Computed values

r²SCAN+rVV10 gives Ir3 supported on trimethylsilylated α-cristobalite SiO2(101) with OSiMe3 and OH surface densities of 2.4 and 2.4 nm⁻², respectively (lowest flat-lying form) (remark: may include a change of the surface itself; an atom lies within the surface) a shortest intracluster Ir–Ir distance of 2.29 Å, a distance to the nearest surface H atom of 1.81 Å, a net Bader charge of the cluster of -0.02 e, a m_s of the cluster (Hirshfeld, net) of 2.8 μ_B and an E_adh, frozen free-cluster reference (positive = bound) of 3.11 eV.
DFT-PBEsol predicts that Ir3 cluster adsorbed on the bare TiN(111) surface with Ti termination (lowest flat-lying form) (remark: includes a change of the slab's own moment; the slab's magnetism may be an artefact) has a shortest intracluster Ir–Ir distance of 2.81 Å, a distance to the nearest surface Ti atom of 2.37 Å, a net Bader charge of the cluster of -3.20 e, a m_s of the cluster (Hirshfeld, net) of 0.0 μ_B and an E_adh, frozen free-cluster reference (positive = bound) of 20.11 eV.
r²SCAN+rVV10 predicts that iridium cluster (n = 6) on a bare alpha-phase Al2O3(0001) substrate (lowest heaped or upright form) has a shortest intracluster Ir–Ir distance of 2.36 Å, a distance to the nearest surface O atom of 2.08 Å, a net Bader charge of the cluster of -0.63 e, a m_s of the cluster (Hirshfeld, net) of 3.9 μ_B and an E_adh, frozen free-cluster reference (positive = bound) of 8.23 eV.
r²SCAN+rVV10 gives Ir_6 cluster adsorbed on Cu(111) (lowest heaped or upright form) a shortest intracluster Ir–Ir distance of 2.35 Å, a distance to the nearest surface Cu atom of 2.43 Å, a net Bader charge of the cluster of -0.94 e, a m_s of the cluster (Hirshfeld, net) of 1.7 μ_B and an E_adh, frozen free-cluster reference (positive = bound) of 12.69 eV.
r²SCAN+rVV10 gives a 3-atom Ir cluster on bare monoclinic HfO2(-111) (lowest heaped or upright form) a shortest intracluster Ir–Ir distance of 2.31 Å, a distance to the nearest surface O atom of 2.07 Å, a net Bader charge of the cluster of -0.09 e, a m_s of the cluster (Hirshfeld, net) of 1.0 μ_B and an E_adh, frozen free-cluster reference (positive = bound) of 6.32 eV.
r²SCAN+rVV10 gives supported Ir_6 cluster on bare β-phase Si3N4(0001) (lowest flat-lying form) (remark: the surface is metastable, as it has a lower form) a shortest intracluster Ir–Ir distance of 2.43 Å, a distance to the nearest surface N atom of 1.93 Å, a net Bader charge of the cluster of -1.23 e, a m_s of the cluster (Hirshfeld, net) of 3.5 μ_B and an E_adh, frozen free-cluster reference (positive = bound) of 24.51 eV.
r²SCAN+rVV10 predicts that iridium cluster (n = 3) on a bare alpha-phase MoO3(010) substrate (lowest heaped or upright form) has a shortest intracluster Ir–Ir distance of 2.34 Å, a distance to the nearest surface O atom of 1.96 Å, a net Bader charge of the cluster of 1.88 e, a m_s of the cluster (Hirshfeld, net) of 3.6 μ_B and an E_adh, frozen free-cluster reference (positive = bound) of 5.51 eV.